{"formula": "SnSb2Te4", "case": "isolated sheet", "xc": "DFT (PBEsol)", "electron affinity (EA) [eV]": 4.31}
{"formula": "ZnCl2", "case": "isolated sheet", "xc": "r2SCAN+D3(BJ)", "valence band maximum below the vacuum level [eV]": 8.15}
{"formula": "hexagonal RuVN2", "sg": "P-6, no. 174", "xc": "DFT (PBEsol)", "theoretical density [g/cm^3]": 7.772, "mean nearest-neighbour (NN) spacing [Å]": 1.964, "a-axis length [Å]": 4.967, "length of lattice vector c [Å]": 5.400, "mean bond length between the V site and its 6 nearest neighbours [Å]": 2.038}
{"formula": "trigonal ReMoS2Se2", "sg": "P3m1, no. 156", "xc": "DFT-LDA", "density of states within about 0.2 eV of the Fermi energy [states/eV per atom]": 0.449}